DFT results

- bare (111)-oriented iridium surface, surface Ir atom (bonded to 9 Ir, and to Cl of the adsorbate; 0.1 Å above the adsorbate-free surface's top heavy atom; one of 2 alike) beside intact adsorbed AlCl3, θ = 0.98 nm⁻²: r2SCAN ΔSCF on r2SCAN+rVV10 geometries (remark: its lab check passed, but had no case like this) Fermi-referenced Ir 4f7/2 XPS binding energy calibrated to a single measured peak 60.58 eV, iridium 4f7/2 core-electron binding energy shift (ΔCEBE) from the same level in the substrate -0.23 eV, initial-state Ir 4f7/2 chemical shift referenced to the substrate signal -0.26 eV, relaxation contribution to the Ir 4f7/2 chemical shift with respect to the substrate peak 0.03 eV
- reaction Mo(C6H6)(CO)3* → Mo(cyclo[CCHCHCHCHCH])(CO)3* + H* on Mo(110) precovered with 11.4 O per nm², slab cell with a surface area of 1.75 nm²: harmonic transition-state theory on RPBE//rev-vdW-DF2 (remark: the layer has a lower arrangement that the search missed; the layer rearranges into a higher form than its reference, and a lower one may exist) log10 of the reverse rate constant in s⁻¹ at 300 °C, per site at unit coverages -6.6, log10 of the probability of reaction per impinging gas molecule at 300 °C, provided the layer does not block it -34.5
- CH3OH adsorbed on N/Ti-terminated TiN(100): detailed balance with unit sticking on r2SCAN+rVV10//rev-vdW-DF2 (remark: the same calculation in rev-vdW-DF2 missed its lab check on binding energies) log10 of the desorption rate constant in s⁻¹ at 200 °C 8.1, log10 of the desorption rate constant in s⁻¹ at 300 °C 9.4, log10 of the desorption rate constant in s⁻¹ at 400 °C 10.3
- gaseous TeHPh, name: hydrido(phenyl)tellurium: ωB97M-V without VV10//ωB97X-D3(BJ) (remark: not checked against measurements) mean static electronic polarizability volume α′ 16.6 Å^3
- InGaZnO4 in the amorphous phase, O atom (neighbours Ga at 1.84 Å (which has 3 O), Ga at 1.86 Å (4 O), In at 2.18 Å (6 O); 2.9 Å from the defect) at an O vacancy (charge +1; the missing O was bonded to 1 In, 1 Ga and 2 Zn; nearest metals Ga at 1.9 Å, Zn at 2.3 Å, In at 2.4 Å, Zn at 2.4 Å and In at 3.6 Å): LAK on r2SCAN geometries (remark: not checked against measurements; a learned potential made the glass; it may ionize in a larger cell; this form is never the stable one in HSE06) one-third of the trace of the ¹⁷O hyperfine tensor -48.2 MHz, smallest-magnitude principal component of the oxygen-17 hyperfine interaction -37.2 MHz, oxygen-17 principal hyperfine parameter A of intermediate magnitude -37.6 MHz, principal value of A(¹⁷O) with the largest magnitude -69.8 MHz
- amorphous Ga-Zn oxide (Ga:Zn = 2:1), Zn atom (neighbours O at 1.90, 1.95 and 2.04 Å; H at 1.79 Å; nearest metal Zn at 2.80 Å; 1.79 Å from the defect) at interstitial H (charge 0; as H on metal; nearest metals Zn at 1.7 Å, Zn at 1.8 Å, Zn at 2.1 Å, Ga at 3.3 Å and Ga at 3.5 Å): LAK on r2SCAN geometries (remark: a learned potential made the glass; this form is never the stable one in HSE06) s-like net spin within the atom's PAW radius -0.005 electrons, α minus β p-electron population in the atom's PAW sphere 0.004 electrons, atomic d spin population ρd within the PAW radius 0.031 electrons
- amorphous SiO2 (densified), one Ne atom, energetically preferred site in one glass model, centered 2.63 Å from the nearest atom of the unperturbed network, closest approach Ne–O at 2.71 Å, guest at rest: r2SCAN+rVV10 (remark: the glass is a bond-switching model) Bader charge on Ne -0.03 e, maximum displacement magnitude among the glass matrix atoms 0.09 Å, glass strain energy 0.01 eV
- In-Ga-Zn oxide (amorphous, 2:1:1 metal atomic ratio), O atom (bonded to 1 In, 1 Ga and 1 Zn at 1.78 to 2.13 Å), quenched structure 7, no defects: DFT-r2SCAN (remark: such values missed their lab check; a learned potential made the glass) C_Q (e²qQ/h) of ¹⁷O 3.71 MHz, EFG asymmetry parameter η 0.52